First-principles data

1. US2O9 [P-1]: r2SCAN meta-GGA bulk over shear modulus 1.85, longitudinal sound speed 3.40 km/s, transverse sound speed 1.91 km/s, mean sound speed 2.12 km/s, Debye temperature 260 K, minimum lattice thermal conductivity 0.68 W/(m K)
2. monoclinic ZnCr2(SeO3)4 [Pc]: HSE06 hybrid DFT calculated band gap 3.96 eV
3. tetragonal HfZr2Sb2 [P4/mbm]: r2SCAN meta-GGA states at Fermi level with spin-orbit coupling 0.43 per eV per atom
4. monoclinic ZrIrZn11 [C2/m]: r2SCAN meta-GGA wavelength (dip in reflectance) 470 nm, reflectance (dip in reflectance) 50 %
5. CuTa2O6 [Pmmm]: r2SCAN meta-GGA electron mass (along a) 0.98 m_e, electron mass (along b) 1.7 m_e
6. tetragonal MoPt6Ga [P4/mmm]: r2SCAN meta-GGA sizes of spin moments (with spin-orbit coupling, Mo) 0.91 μB, net spin moment (with spin-orbit coupling) 1.18 μB per formula unit
7. hexagonal Zr3NiAu2Al3 [P-62m]: r2SCAN meta-GGA (remark: metallic, and in good metals electrons carry most of the heat) bulk over shear modulus 2.07, longitudinal sound speed 5.33 km/s, transverse sound speed 2.89 km/s, mean sound speed 3.22 km/s, Debye temperature 368 K, minimum lattice thermal conductivity 0.91 W/(m K)
8. tetragonal Zr2TiAgC [P4/mmm]: r2SCAN meta-GGA nearest neighbours (Ti–C) 2.11 Å, nearest neighbours (Zr–C) 2.27 Å, nearest neighbours (Zr–Ag) 3.09 Å
9. tetragonal YCo2P2 [P4/nmm]: r2SCAN meta-GGA volume 13.7 Å³/atom
10. triclinic BaAgCd2F8 [P-1]: r²SCAN shifted to the HSE06 gap onset of direct absorption at 1 per μm 3.10 eV, calculated onset above band gap 0.06 eV, onset of direct absorption at 10 per μm 3.10 eV, direct absorption at 589 nm 0.00 per μm, efficiency of an ideal solar cell 0.5 μm thick by direct absorption 0.6 %
11. triclinic Y4MgCr3O12 [P-1]: r²SCAN+U bulk modulus 192 GPa
12. rhombohedral SnBiAs2 [R-3m]: r²SCAN+rVV10 mean Bader basin volume (Sn) 21.9 Å³, mean Bader basin volume (Bi) 25.9 Å³, mean Bader basin volume (As) 25.9 Å³
13. rhombohedral Li2HoIO6 [R-3]: r2SCAN meta-GGA (remark: 4f levels left out) energy above hull 0.0 meV/atom, density 5.83 g/cm³, formation energy with spin-orbit coupling -1.915 eV/atom
14. Hf4GaGeC2 [P-6m2]: r2SCAN meta-GGA formation energy -0.87 eV/atom
15. tetragonal MgV2Rh9 [P4/mmm]: r2SCAN meta-GGA nearest neighbours (V–Rh) 2.58 Å, nearest neighbours (Rh–Rh) 2.65 Å, nearest neighbours (Mg–Rh) 2.68 Å
16. monoclinic Na3Mg2WO6 [C2/m]: HSE06 hybrid DFT calculated band gap 1.84 eV
17. tetragonal Ca2Au3Al4Si [P-4m2]: r2SCAN meta-GGA states at Fermi level with spin-orbit coupling 0.40 per eV per atom
18. SrZrNi2As2 [P63/mmc]: r2SCAN meta-GGA calculated band gap 0.00 eV
19. tetragonal Sc5In2Si [I4/mcm]: r2SCAN meta-GGA calculated band gap 0.00 eV
20. orthorhombic Zr2Fe5B4 [Fmmm]: r2SCAN meta-GGA elastic constant (C44) 144 GPa, elastic constant (C55) 88.9 GPa, elastic constant (C66) 102 GPa
21. cubic HfZrMoPt [F-43m]: r2SCAN meta-GGA mean Bader charge (Hf) 1.46 e, mean Bader charge (Zr) 1.50 e, mean Bader charge (Mo) -0.86 e, mean Bader charge (Pt) -2.10 e
22. orthorhombic Ba5P2OS [Cmc2_1]: r²SCAN+rVV10 shifted to the HSE06 gap refractive index at 589 nm (along a) 2.77, refractive index at 589 nm (along b) 3.02, refractive index at 589 nm (along c) 2.95
23. orthorhombic Ca2CoC4 [Ibam]: r2SCAN meta-GGA states at the Fermi level per eV per atom of its element (Ca 3d) 0.051, states at the Fermi level per eV per atom of its element (Co 3d) 0.29, states at the Fermi level per eV per atom of its element (C 2p) 0.056
24. rhombohedral La8AsP3Se4 [R-3m]: r²SCAN+rVV10 mean Bader charge (La) 1.63 e, mean Bader charge (As) -1.78 e, mean Bader charge (P) -1.85 e, mean Bader charge (Se) -1.43 e
25. tetragonal Nb4NiSi [P4/mcc]: r2SCAN meta-GGA interband ε2 (0.5 eV) 72, interband ε2 (0.75 eV) 53, interband ε2 (1 eV) 48, interband ε2 (1.25 eV) 44, interband ε2 (1.5 eV) 38, interband ε2 (2 eV) 29
26. Sr3ZnO [Pm-3m]: r²SCAN+rVV10 nearest neighbours (Sr–O) 2.57 Å, nearest neighbours (Sr–Zn) 3.63 Å
27. monoclinic CsSrNbS4 [P2_1/m]: r²SCAN+rVV10 distance to the next valence band 0.01 eV
28. monoclinic AlPSe [C2/m]: r²SCAN+rVV10 mean Bader basin volume (Al) 6.2 Å³, mean Bader basin volume (P) 28.5 Å³, mean Bader basin volume (Se) 36.5 Å³
29. cubic Cs4CaSn3Br12 [Im-3m]: r²SCAN+rVV10 formation energy -1.56 eV/atom
30. blödite-type Na2Cd(SO4)2·4H2O: HSE06 hybrid DFT calculated band gap 6.32 eV
31. CaTiNbIr2 [I-4m2]: r2SCAN meta-GGA elastic constant (C11) 202 GPa, elastic constant (C12) 126 GPa, elastic constant (C13) 117 GPa, elastic constant (C33) 219 GPa, elastic constant (C44) 41.8 GPa, elastic constant (C66) 71.0 GPa
32. orthorhombic MnFePt14 [Amm2]: r2SCAN meta-GGA states at Fermi level with spin-orbit coupling 1.18 per eV per atom, cohesive energy with spin-orbit coupling 5.13 eV/atom